Calculated properties

According to DFT-PBEsol, a neutral In vacancy (site 2 of 2) in Sc2In2AlN5 (R3m) (40-atom cell) has a mean outward NN displacement Δr around the defect of 0.102 Å and a largest host-atom relaxation distance of 0.141 Å.
At the DFT-PBE level, a neutral vacant In site in rh-In2O3 (supercell size: 30 atoms) shows a mean outward NN displacement Δr around the defect of 0.218 Å and a largest host-atom relaxation distance of 0.253 Å.